Computed values

| formula | symmetry | functional | formation energy per atom [eV/atom] | experimental value |
|---|---|---|---|---|
| K₂Be(SO₄)₂ | C2, no. 5 | HSE06 | -1.93 | K2Be(SO4)2 (phase not stated): formation enthalpy = -2672.3 kJ/mol (298 K) |
| Li₂CrCl₄ | Cmmm, no. 65 | r²SCAN+rVV10 | -1.82 | - |
| MgGa2Te2Cl2 | P3m1 | r²SCAN+rVV10 | -1.14 | - |
| Li₃DyS₃ | Pm, no. 6 | r2SCAN | -1.83 | - |
| LiGe₂ | F-43m, no. 216 | r2SCAN | 0.05 | - |
| MgMn₂Ga₂Si | P4mm, no. 99 | r²SCAN+rVV10 | -0.13 | - |
| AlPS | Pnma, no. 62 | r2SCAN | -0.76 | - |
| LiMnVO5 | P-6 | r²SCAN+U | -2.15 | - |